{"compound": "full-Heusler Fe₂NbAl", "space_group": "#225", "method": "r2SCAN", "vibrational free energy at 50 K [meV atom⁻¹]": 49, "vibrational free energy at 100 K [meV atom⁻¹]": 48, "vibrational free energy at 200 K [meV atom⁻¹]": 39, "vibrational free energy at 298 K [meV atom⁻¹]": 20, "vibrational free energy at 600 K [meV atom⁻¹]": -76, "vibrational free energy at 1000 K [meV atom⁻¹]": -261}
{"compound": "LuBiO3", "space_group": "R3c", "method": "r2SCAN", "hull distance [meV atom⁻¹]": 42, "crystal binding energy relative to isolated atoms [eV per atom]": 5.56, "volumetric mass density [g/cm^3]": 9.41, "spin-orbit-corrected formation energy per atom [eV per atom]": -2.437}
{"compound": "B6P", "space_group": "R-3m", "system": "electrons", "method": "HSE06 with spin–orbit coupling", "S at carrier concentration 1e+18 cm⁻³ and T = 300 K [μV K⁻¹]": -484, "S at carrier concentration 1e+19 cm⁻³ and T = 300 K [μV K⁻¹]": -289, "S at carrier concentration 1e+20 cm⁻³ and T = 300 K [μV K⁻¹]": -117, "S at carrier concentration 1e+21 cm⁻³ and T = 300 K [μV K⁻¹]": -31}
{"compound": "CrGeTe3", "space_group": "R-3", "method": "r2SCAN+rVV10", "rms displacement of Cr along c at 298 K [Å]": 0.123, "root mean square atomic displacement (Cr, ⊥ c, 298 K) [Å]": 0.089, "rms displacement of Ge along c at 298 K [Å]": 0.135, "root mean square atomic displacement (Ge, ⊥ c, 298 K) [Å]": 0.094, "rms displacement of Te along c at 298 K [Å]": 0.123, "root mean square atomic displacement (Te, ⊥ c, 298 K) [Å]": 0.097}
{"compound": "Sn2SeS3", "space_group": "Cm", "method": "r2SCAN+rVV10", "Sn-projected mean phonon frequency [cm-1]": 137, "Se-projected mean phonon frequency [cm-1]": 151, "S-projected mean phonon frequency [cm-1]": 243}
{"compound": "NiFeTa4O12", "space_group": "Cmmm", "method": "r2SCAN+U and HSE06", "electronic contribution to the dielectric constant": 4.84, "vibrational part of the static dielectric constant": 26.3, "optical index n": 2.20, "optical birefringence": 0.111, "sub-bandgap reflectance": 0.141, "αe [Å³ per formula unit]": 27.7}
{"compound": "triclinic YPSe₄", "space_group": "#2", "system": "free holes", "method": "HSE06 with spin–orbit coupling", "S at carrier concentration 1e+18 cm⁻³ and T = 300 K [μV K⁻¹]": 628, "S at carrier concentration 1e+19 cm⁻³ and T = 300 K [μV K⁻¹]": 431, "S at carrier concentration 1e+20 cm⁻³ and T = 300 K [μV K⁻¹]": 238, "S at carrier concentration 1e+21 cm⁻³ and T = 300 K [μV K⁻¹]": 66}
{"compound": "cubic Bi₁₂SiO₂₀", "space_group": "#197", "system": "at a temperature of 300 K", "method": "r2SCAN", "cubic force at classical thermal amplitudes (% of harmonic)": 14, "percentage of the inverse lifetime of heat-carrying phonons due to four-phonon collisions": 19, "off-diagonal contribution to lattice thermal conductivity in percent": 55}